| Crystal | Space group | Method | Result | lab value |
|---|---|---|---|---|
| PdTe3 | R-3m | vdW-DF3-opt2 | D_calc 7.78 g/cc; energy relative to competing phases 46 meV/atom; density of states at the Fermi energy 0.60 per eV per atom | - |
| BaMgTaN3 | Cmcm | DFT (r2SCAN) | D_calc 7.26 g/cc; energy relative to competing phases 3 meV/atom; cohesive energy per atom 5.65 eV per atom | - |
| CuNbO3 | R3c | r2SCAN+U | D_calc 6.08 g/cc | - |
| Heusler YPd2Sn | - | DFT (r2SCAN) | D_calc 9.06 g/cc; energy relative to competing phases 29 meV/atom; cohesive energy per atom 4.77 eV per atom; density of states at the Fermi energy 0.46 per eV per atom | - |
| Zn5OS4 | I-4 | r2SCAN+rVV10 | D_calc 4.47 g/cc; energy relative to competing phases 39 meV/atom; cohesive energy per atom 3.43 eV per atom | - |
| Ag3Sn5P6 | I-43m | DFT (r2SCAN) | D_calc 5.62 g/cc; cohesive energy per atom 3.27 eV per atom | - |
| BaRh2Sb2 | I4/mmm | DFT (r2SCAN) | D_calc 7.80 g/cc; cohesive energy per atom 4.37 eV per atom; density of states at the Fermi energy 0.755 per eV per atom | - |
| V6CoGa | Pm-3 | DFT (r2SCAN) | D_calc 7.03 g/cc; energy relative to competing phases 37 meV/atom; cohesive energy per atom 4.63 eV per atom | - |
| Cd11Ge2Te11 | Pmm2 | r2SCAN+rVV10 | D_calc 5.74 g/cc; energy relative to competing phases 63 meV/atom; cohesive energy per atom 2.51 eV per atom | - |
| CsMgInS3 | Cmcm | vdW-DF3-opt2 | D_calc 3.78 g/cc | - |
| Li2EuHfF8 | I-4 | DFT (r2SCAN) | D_calc 5.67 g/cc; energy relative to competing phases -1 meV/atom; cohesive energy per atom 5.37 eV per atom | - |
| HfZrRu2Te2 | P-4m2 | DFT (r2SCAN) | D_calc 9.76 g/cc; energy relative to competing phases 47 meV/atom; cohesive energy per atom 5.64 eV per atom | - |
| KHo2CuO4 | P-3m1 | DFT (r2SCAN) | D_calc 6.70 g/cc; energy relative to competing phases 31 meV/atom | - |
| Ga2SbP | I-42d | DFT (r2SCAN) | D_calc 5.03 g/cc; energy relative to competing phases 37 meV/atom; cohesive energy per atom 3.25 eV per atom | - |
| YRu3B2 | P6/mmm | r2SCAN+rVV10 | D_calc 8.82 g/cc; energy relative to competing phases -1 meV/atom; cohesive energy per atom 6.67 eV per atom; density of states at the Fermi energy 0.59 per eV per atom | - |
| orthorhombic calcium metagermanate perovskite | - | DFT (r2SCAN) | D_calc 5.13 g/cc; energy relative to competing phases 60 meV/atom; cohesive energy per atom 5.34 eV per atom | density 5.17 g/cm³ (perovskite) |